DFT results

The neutral hydrogen interstitial in monoclinic Cl$_{3}$CrRb (space group C2/c, monoclinic) (supercell size: 40 atoms, reference: pure elements) was studied in GAM (remark: not the ground state; doubtful: it includes the strain energy of another functional's geometry), where its formation energy equals 1.3 eV. Scandium substituting for tantalum (next to 12 Co and 4 Ta) in tetragonal Co$_{8}$Ta$_{3}$Ti (space group P$\bar{4}$m2, tetragonal) (site fraction 1/6) was studied in DFT (PBEsol), where its substitution energy equals -0.1 eV. Within hybrid DFT (HSE06), the (1 0 0) face of tetragonal IrO$_{4}$Rb$_{4}$ (space group I4/m, tetragonal) (d$_{slab}$ = 8.2 Å) (remark: not the ground state) is found to have an electron affinity of 1.1 eV. Within HSEsol, the (1 1 0) face of tetragonal nickel monoboride (space group I4$_{1}$/amd, tetragonal) (d$_{slab}$ = 4.1 Å) (remark: doubtful: it includes the strain energy of another functional's geometry) is found to have a surface energy of 2.0 J/m2. The (0 1 0) face of monoclinic Ag$_{2}$Cr$_{2}$S$_{6}$Sn (space group C2/m, monoclinic) (d$_{slab}$ = 10.7 Å) was studied in hybrid DFT (HSE06), where its magnetic moment equals 0.5 μB/atom. Within DD-r2SCANH, a neutral O vacancy (site 3 of 3) in Gd2Si2O7 (space group C2/m) (33-atom cell) is found to have a theoretical widest gap near the Fermi level of 5.101 eV, a theoretical gap between filled and empty levels of 5.101 eV, a net spin moment of the cell of 42 μB and a largest spin moment on one atom of 6.955 μB. rhombohedral Mo$_{7}$Ta (space group R$\bar{3}$m, rhombohedral) was studied in HSE12s, where its theoretical band gap equals 0.0 eV. Within hybrid DFT (HSE06), MgTaZnSn (space group P-1) is found to have a density of states within about 0.4 eV of the Fermi level of 0.431 states/eV per atom. Within DFT (PBEsol), orthorhombic GeMn$_{2}$Sc$_{2}$Si (space group Pmn2$_{1}$, orthorhombic) (remark: not the ground state) is found to have a magnetic moment of 0.5 μB/atom. Within hybrid DFT (HSE06), the (1 0 0) face of orthorhombic CuSeY$_{2}$ (space group Cmcm, orthorhombic) (d$_{slab}$ = 15.4 Å) (remark: doubtful: it includes the strain energy of another functional's geometry) is found to have a surface energy of 1.2 J/m2. The (1 0 0) face of monoclinic Al$_{6}$P$_{5}$Sb (space group C2, monoclinic) (d$_{slab}$ = 11.8 Å) was studied in HISS (remark: doubtful: it includes the strain energy of another functional's geometry), where its surface energy equals 1.0 J/m2. Within hybrid DFT (HSE06), the (10-10) surface of Mg3RhPt2 (space group P-3m1) (3.8 Å film) (remark: doubtful: it includes the strain energy of another functional's geometry) is found to have a surface energy of 1.8 J/m2.